Si(111), with one F on each top Si atom, etch step (*Si)SiF3 + H2O(g) → *SiH + SiF3(OH)(g) (H2O breaking the last Si-Si back bond; once the site has reacted with 2 F2), 1.15 nm² cell / HSE06-D3(BJ)//r²SCAN+rVV10 (remark: r2SCAN+rVV10 missed its lab check on barriers; an adsorbed atom starts beneath the surface; may include the relief of strain in an etched pit; other bonds change too) / reverse barrier (from the adsorbed products) 2.11 eV
a Ge dangling bond (backed by two Si and one Ge) near the interface of SiO2 on relaxed Si0.5Ge0.5(001), 0.9 Å into the Si0.5Ge0.5 from interface 1, total charge 0, reaction: Ge• + HF → Ge-F + H / RPBE (remark: one path at one site in one model; the released atom ends up bonded, not free; the products have a lower arrangement; not checked against measurements) / reverse barrier 0.83 eV / reaction energy (final less initial state) 0.32 eV
otherwise H-passivated Si(110) surface, reaction GeH4(g) → GeH3* + H* (dissociative adsorption; GeH3 goes to the Si atom and H to the Ge atom) at two bonded surface atoms (bare Si and bare Ge), 1.25 nm² slab cell / HSE06-D3(BJ)//r²SCAN+rVV10 with a CCSD(T) cluster correction (remark: r2SCAN+rVV10 missed its lab check on barriers; a lower path may exist; one fragment hasn't reached its own site; other bonds change too) / reverse barrier 1.10 eV
a C dangling bond (backed by three C, a C on a Si site of the top layer) near the interface of SiO2 on the polar faces of 4H-SiC (model 4), 0.9 Å into the 4H-SiC from interface 1, the Si face, (0001), of 4H-SiC against SiO2, total charge +1, reaction: C-H + H in a bond of the channel → bare C + H2 / HISS (remark: one path at one site in one model; the bonds that change differ from those named; the same calculation in HSE06 missed its lab check) / reverse barrier 0.78 eV
a Si dangling bond (backed by three Si) near the interface of SiO2 on Si(001), 0.7 Å into the Si from interface 2, total charge +1, reaction: Si-H + H on an anion → bare Si + H2 / HISS (remark: one path at one site in one model; an end point may not be fully relaxed; the same calculation in HSE06 missed its lab check) / reverse barrier 0.33 eV
a Si dangling bond (backed by two Si and one Ge) near the interface of HfO2/SiO2 on Si0.75Ge0.25(001) strained to Si, 0.4 Å into the Si0.75Ge0.25 from interface 1, the upper (001) face of Si0.75Ge0.25 against SiO2, total charge 0, reaction: Si-H → bare Si + H in a nearby bond / HISS (remark: one path at one site in one model; the products have a lower arrangement; the same calculation in HSE06 missed its lab check) / reverse barrier 0.76 eV / reaction energy (final less initial state) 2.06 eV
vacant O site near the interface of orthorhombic-phase Hf0.5Zr0.5O2(100) on amorphous SiO2, 1.8 Å into the amorphous SiO2 from interface 1, total charge 0, reaction: Si-Si + H2 → Si-H + H-Si / HSE06 (remark: one path at one site in one model; may include a change elsewhere in the stack; the products have a lower arrangement; not checked against measurements) / reverse barrier 2.09 eV / reaction energy (final less initial state) 0.27 eV
an N dangling bond (backed by two Si) near the interface of Si3N4 on the polar faces of Al0.25Ga0.75N, 5.5 Å into the amorphous Si3N4 from interface 1, the metal face, (0001), of Al0.25Ga0.75N against Si3N4, total charge 0, reaction: N• + H2 → N-H + H / r²SCAN (remark: one path at one site in one model; the released atom ends up bonded, not free; not checked against measurements) / reverse barrier 1.08 eV
•Si≡C3 defect near the Al2O3/4H-SiC(0001) interface, 0.8 Å into the 4H-SiC from interface 1, the Si face, (0001), of 4H-SiC against Al2O3, total charge 0, reaction: Si• + H2O → Si-OH + H / HISS (remark: one path at one site in one model; an end point may not be fully relaxed; more than one step, with one saddle converged; the path dips below its end; not checked against measurements) / reverse barrier 0.95 eV
a regular O atom near the interface of amorphous HfO2 on amorphous InGaZnO4, 5.7 Å into the amorphous HfO2 from interface 1, total charge +1, reaction: O-H → H on another O, sought towards the channel's middle / HISS (remark: one path at one site in one model; an end point may not be fully relaxed; the path dips below its end; not checked against measurements) / reverse barrier 0.34 eV / reaction energy (final less initial state) 0.34 eV
V_O near the a-Al2O3/a-InGaZnO4 interface, 2.4 Å into the amorphous InGaZnO4 from interface 1, total charge 0, reaction: the O vacancy + H2 → 2 H on its cations / r²SCAN (remark: one path at one site in one model; the H2 is bound to the site; may include a change elsewhere in the stack; not checked against measurements) / reverse barrier 1.51 eV
V_O near the a-Al2O3/a-InGa3Zn2O8 interface, 0.8 Å into the amorphous InGa3Zn2O8 from interface 2, total charge +2, reaction: H in the O vacancy + H on a nearby anion → the vacancy + H2 / HSE06 (remark: one path at one site in one model; not checked against measurements) / reverse barrier 1.20 eV